According to r²SCAN+rVV10, a neutral oxygen interstitial defect (O_{i}) in InGaSTe [P-6m2] (32-atom supercell, referenced to the pure elements) has a formation energy E_f of -0.9 eV.

At the SOGGA level, a neutral fluorine interstitial defect (F_{i}) in cubic perovskite strontium metasilicate (40-atom supercell, referenced to the pure elements) (remark: doubtful: it includes the strain energy of another functional's geometry) shows a formation energy E_f of 3.5 eV.

According to PBEsol, neutral antisite antimony on the nickel sublattice (Sb_{Ni}) in half-Heusler NiMnSb [F-43m] (24-atom supercell, referenced to the pure elements) has a formation energy E_f of 4.2 eV.

According to LDA, a neutral mercury vacancy defect (Vac_{Hg}) (site 3 of 3) in Cd2Hg3STe4 [Cm] (30-atom supercell, referenced to the pure elements) (remark: doubtful: it includes the strain energy of another functional's geometry) has a formation energy E_f of 1.8 eV.

At the SOGGA level, a neutral B interstitial in Zr4RhCo [I422] (24-atom cell, from the pure elements) (remark: doubtful: it includes the strain energy of another functional's geometry) shows a formation energy E_f of -0.3 eV.

According to HSE06, a neutral bismuth vacancy defect (Vac_{Bi}) in Ca2BiI [R-3m] (28-atom supercell, referenced to the pure elements) (remark: doubtful: it includes the strain energy of another functional's geometry) has a formation energy E_f of 3.8 eV.

According to WC, a neutral sodium vacancy defect (Vac_{Na}) in K2NaI3 [Immm] (30-atom supercell, referenced to the pure elements) (remark: doubtful: it includes the strain energy of another functional's geometry) has a formation energy E_f of 3.7 eV.

At the LDA level, neutral antisite ruthenium on the platinum sublattice (Ru_{Pt}) in Sc3RuPt2 [P4/mmm] (24-atom supercell, referenced to the pure elements) (remark: doubtful: it includes the strain energy of another functional's geometry) shows a formation energy E_f of 1.2 eV.

At the PBEsol level, a neutral vanadium vacancy defect (Va_{V}) in Hf3VC4 [Pm-3m] (32-atom supercell, referenced to the pure elements) shows a formation energy E_f of 5.6 eV.

At the PET-MAD-S 1.6 (machine-learned potential) level, a neutral carbon vacancy defect (Vac_{C}) (site 1 of 6) in TiTa4NbC6 [P3m1] (48-atom supercell, referenced to the pure elements) shows a formation energy E_f of 1.0 eV.

According to LDA, a neutral Bi vacancy (site 1 of 2) in Ca8Bi5S [I-4] (28-atom cell, from the pure elements) (remark: doubtful: it includes the strain energy of another functional's geometry) has a formation energy E_f of 1.6 eV.

At the r²SCAN+SOC level, a neutral tantalum vacancy defect (Vac_{Ta}) in TiTaNb6 [Amm2] (32-atom supercell, referenced to the pure elements) (remark: doubtful: it includes the strain energy of another functional's geometry) shows a formation energy E_f of 2.5 eV.

At the r²SCAN level, a neutral lanthanum vacancy defect (Vac_{La}) (13-fold site) in MgLa2Y [C2/m] (32-atom supercell, referenced to the pure elements) shows a formation energy E_f of 1.9 eV.

At the PBEsol level, the neutral tin self-interstitial (Sn_{i}) in ScZrSnC [P-6m2] (32-atom supercell, referenced to the pure elements) shows a formation energy E_f of 4.2 eV.

At the PET-OMat-S (machine-learned potential) level, a neutral lanthanum vacancy defect (Vac_{La}) (8-fold site) in Mg3La4Zn [P4/mmm] (32-atom supercell, referenced to the pure elements) shows a formation energy E_f of 1.6 eV.

At the r²SCAN level, a neutral Sn-on-In antisite in Zr2InSn [P4/mmm] (32-atom cell, from the pure elements) shows a formation energy E_f of 0.1 eV.

According to MS2, a neutral W interstitial in HfW2C2 [R-3m] (35-atom cell, from the pure elements) (remark: doubtful: it includes the strain energy of another functional's geometry) has a formation energy E_f of 5.9 eV.

At the BLYP level, a neutral Ni interstitial in Zr3Ti4NiSi8 [Pm] (32-atom cell, from the pure elements) (remark: doubtful: it includes the strain energy of another functional's geometry) shows a formation energy E_f of 0.2 eV.

At the PBEsol level, a neutral nitrogen vacancy defect (Vac_{N}) (site 2 of 4) in ScAlN2 [P2/m] (48-atom supercell, referenced to the pure elements) shows a formation energy E_f of 3.7 eV.

According to PBEsol, a neutral nickel vacancy defect (Vac_{Ni}) (next to 6 Ge, 3 Ni and 4 Pt) in Pt3Ni4Ge4 [P3m1] (33-atom supercell, referenced to the pure elements) has a formation energy E_f of 0.3 eV.

According to HSE06, neutral antisite niobium on the hafnium sublattice (Nb_{Hf}) in Hf2NbAl [Cmcm] (32-atom supercell, referenced to the pure elements) (remark: doubtful: it includes the strain energy of another functional's geometry) has a formation energy E_f of 0.0 eV.

At the PET-OMAD-S (machine-learned potential) level, a neutral P vacancy in Ca4SnP [P4/mmm] (24-atom cell, from the pure elements) shows a formation energy E_f of 3.7 eV.

At the r²SCAN level, a neutral Ga-on-P antisite (site 4 of 4) in GaAl6P4As3 [R3m] (42-atom cell, from the pure elements) shows a formation energy E_f of 3.8 eV.

According to r²SCAN+rVV10, a neutral S vacancy (site 2 of 5) in Hg2Zn6S5Se3 [R3m] (48-atom cell, from the pure elements) has a formation energy E_f of 2.5 eV.

At the PBEsol level, a neutral oxygen interstitial defect (O_{i}) in MnPt4Pd3 [I4/mmm] (32-atom supercell, referenced to the pure elements) shows a formation energy E_f of 1.6 eV.

At the r²SCAN level, a neutral titanium vacancy defect (Va_{Ti}) in TiVO4 [Pmc2_1] (24-atom supercell, referenced to the pure elements) shows a formation energy E_f of 9.9 eV.

According to r²SCAN, a neutral boron vacancy defect (Vac_{B}) in Ga2Al3BAs6 [Cm] (72-atom supercell, referenced to the pure elements) has a formation energy E_f of 1.5 eV.

According to PBEsol, a neutral gold vacancy defect (Vac_{Au}) in RhAuCu2 [P4/mmm] (32-atom supercell, referenced to the pure elements) has a formation energy E_f of 1.2 eV.

At the PBEsol level, a neutral N vacancy in U2N2S [P-3m1] (30-atom cell, from the pure elements) shows a formation energy E_f of 3.7 eV.

At the HSE06 level, neutral antisite magnesium on the zinc sublattice (Mg_{Zn}) (site 4 of 5) in MgZn5SSe5 [Pm] (24-atom supercell, referenced to the pure elements) shows a formation energy E_f of -1.0 eV.

At the SCAN+rVV10 level, a neutral gold vacancy defect (Vac_{Au}) (next to 3 Au, 2 Mg and 7 Pd) in Mg2Pd5Au5 [C2/m] (36-atom supercell, referenced to the pure elements) (remark: doubtful: it includes the strain energy of another functional's geometry) shows a formation energy E_f of 1.7 eV.

At the PBEsol level, a neutral Ga vacancy (site 1 of 6) in Ga6AlN7 [Cm] (28-atom cell, from the pure elements) shows a formation energy E_f of 7.5 eV.